Computed values

crystal & symmetry & system & method & remark & result \\
\hline
carbon substituted for silicon at the (103)[010] symmetrical tilt grain boundary in C11b-structured WSi$_2$ & - & on a Si site at a distance of 1.0 Å from the grain boundary plane, 1 solute atom per 1.00 nm² of boundary & r2SCAN meta-GGA & not checked against measurements; the solute relaxes over 1 Å off that site & impurity segregation energy with respect to a substitutional lattice site in bulk WSi$_2$ (negative if bound) -1.20 eV \\
amorphous In-Zn oxide (In:Zn = 5:1) & - & O atom (bonded to 3 In and 1 Zn at 2.11 to 2.26 Å), defect-free, quenched sample 2 & HSE06 on r²SCAN geometries & such values missed their lab check; a learned potential made the glass & ¹⁷O C_Q -1.63 MHz \\
MoSi2 & I4/mmm & free-standing 0.68 nm thick (110) film, 3 atomic layers, with 5.6 F atoms/nm² adsorbed in an ordered layer on the top face & PBEsol on rescaled r²SCAN geometries & not checked against measurements & fluorine adsorption energy ΔE$_{ads}$ per adatom (referenced to ½ F$_2$, negative if favorable, without zero-point correction) -3.56 eV \\
cubic TiC & Fm$\bar{3}$m & coherent twin on (111) whose composition plane is an anion layer & PBEsol on r²SCAN geometries & not checked against measurements & planar fault energy 1769 mJ/m² \\
cubic Pt & Fm$\bar{3}$m & substrate-free layer, 3.05 nm thick, parallel to the (110) plane, conduction along [001] at 300 K, 22 atomic planes thick & r²SCAN on rescaled PBEsol geometries & not checked against measurements & width-normalized ballistic conductance at ΔE$_F$ = -0.2 eV 66.7 G₀/nm; width-normalized ballistic conductance at ΔE$_F$ = -0.1 eV 69.2 G₀/nm; width-normalized ballistic conductance at ΔE$_F$ = +0.1 eV 54.4 G₀/nm; width-normalized ballistic conductance at ΔE$_F$ = +0.2 eV 44.7 G₀/nm \\
amorphous HfO2 with 6.7 OH per nm² & - & reaction MoCl5 → MoCl4* + Cl* at a full inhibitor layer of aniline (bound by aniline + OH* → C6H6N* + H2O; 4.2 per nm²), less one molecule per cell,, 1.19 nm² cell, gas at 10 Pa & transition-state theory on optB88-vdW//r²SCAN+rVV10 & not checked against measurements; from a constrained structure, not a true saddle; one patch of a glass that a learned potential made; with estimated vibrations & log10(k/s⁻¹) from the adsorbed state at 400 °C 8.3 \\
gas-phase dissociative electron attachment e⁻ + Hacac → CH3CCHC(O)CH3 + OH⁻ & - & parent molecule: acetylacetone (enol) & PBE0-D3(BJ)//ωB97X-D3(BJ) & not checked against measurements & reaction threshold energy from thermochemistry at 0 K 3.53 eV \\
hexagonal TaSi$_2$ & P6$_2$22 & vacancy-mediated migration of silver, substitutional on the Si site, paired with V_Si & RPBE on r²SCAN geometries & the same calculation in r2SCAN missed its lab check & E$_a$ for diffusion at constant c$_v$ 0.81 eV \\
elementary step CH$_3$N(C)CH$_2$CHCH$_2$* + O* → CH$_3$N(C)CH$_2$CCH$_2$* + OH* on Ni(111) & - & - & RPBE//rev-vdW-DF2 & - & activation barrier with respect to the separately adsorbed reactants 1.44 eV \\
amorphous 1:3:2 indium-gallium-zinc oxide & - & Zn atom (bonded to 5 O; 3.26 Å from the defect) at an O vacancy holding one H (charge -1; as H on metal; the missing O was bonded to 1 In, 1 Ga and 1 Zn; nearest metals Zn at 1.5 Å, Ga at 1.6 Å, In at 2.4 Å, Ga at 3.1 Å and Zn at 3.3 Å) & r2SCAN meta-GGA & such values missed their lab check; a learned potential made the glass; the structure isn't a minimum in HSE06; metals trap two of the electrons, and in HSE06 such forms are almost never as stable as charge +1 & QCC C_Q for Zn-67 18.2 MHz; EFG tensor asymmetry 0.80 \\
polar Pca2₁ HfO$_2$ with cation-site fractions of 12.5% Sc and 12.5% Ta & - & stress-free, single Hf$_{24}$Sc$_4$Ta$_4$O$_{64}$ special quasirandom structure, collective polarization reversal through the Pbcm intermediate with oxygen crossing the cation planes & r²SCAN+rVV10 & not checked against measurements & energy barrier for polarization reversal 156.4 meV per formula unit; energy difference between the reversed and initial states at fixed dopant positions 0.8 meV per formula unit; spontaneous polarization P$_s$ (half the switched charge along c) 68.3 μC cm⁻² \\
an isolated pair of neutral Sc and Kr atoms & - & lowest electronic state found, classical scattering by the repulsive part of the potential, by centre-of-mass energy & scalar-relativistic LDA & not checked against measurements & σ$_m$ at 100 eV 4.26 Å²; σ$_m$ at 300 eV 2.49 Å²; σ$_m$ at 1000 eV 1.22 Å²; σ$_m$ at 3000 eV 0.595 Å² \\
indium zinc oxide (amorphous, 2 In per 1 Zn) & - & O atom (neighbours In at 2.13 Å (which has 5 O), In at 2.22 Å (5 O), In at 2.25 Å (5 O), In at 2.31 Å (6 O); 2.76 Å from the defect) at an O vacancy (charge +2; the missing O was bonded to 3 In; nearest metals In at 2.2 Å, In at 2.2 Å, In at 2.8 Å, In at 3.3 Å and In at 3.6 Å) & HSE06 ΔSCF on r²SCAN geometries & not checked against measurements; a learned potential made the glass; includes a lasting rearrangement of the glass; without the cell's charged background, about 0.2 eV higher per unit of positive charge & core-electron binding energy shift ΔCEBE of O 1s from the O mean in the defect-free film 1.12 eV \\
gaseous AlCl3(AsH3) & - & - & PBE0-D3(BJ) & - & distance from the central Al to the ligand Cl atom 2.102 angstrom; distance from the central Al to the ligand As atom 2.577 angstrom; intrinsic atomic orbital charge on the central Al 0.86 e; net Bader charge on the Al center 2.40 e \\
third transition state in the aqueous cleavage of the Al-O bond of Al(OH)2(H2O)-OAl(OH)2(H2O) (a cluster model of Al2O3) by HO2⁻ (keeping its O-O bond) & - & 3 further explicit waters, etchant at 1 mol/L, a path on which the metal first binds the new group; at this point: 3 H transfers & B3LYP-D4/C-PCM & - & distance between the central Al and the leaving O 1.730 angstrom; imag. freq. (abs. value) 251 cm^-1 \\
clean NiAl(110) & - & Si atom (bonded to H and 3 N) of intact adsorbed SiH(NMe2)3, 1.08 nm⁻² coverage & r²SCAN+rVV10 & at best metastable, as a reacted form is lower & bond distance R(Si–H) 1.47 angstrom; shortest Si–N bond length 1.71 angstrom; longest Si–N bond length 1.78 angstrom; z − z(top heavy atom of the adsorbate-free surface) 3.1 angstrom \\